DFT results

At the r2SCAN+rVV10 level, BaCaMgCl6 [P-31c] shows a hole effective mass in the ab plane of 15 m_e and a hole mass parallel to the c-axis of 2.6 m_e.